{"formula": "TlSc2PuO8", "sg": "Cmmm", "xc": "DFT (r2SCAN)", "number of 6d electrons per plutonium atom in filled states": 1.6, "VBM-referenced center of mass of the occupied Pu 6d partial DOS [eV]": -3.71, "number of 5f electrons per plutonium atom in filled states": 4.7, "VBM-referenced center of mass of the occupied Pu 5f partial DOS [eV]": -2.03, "number of 2p electrons per oxygen atom in filled states": 4.7, "VBM-referenced center of mass of the occupied O 2p partial DOS [eV]": -2.24}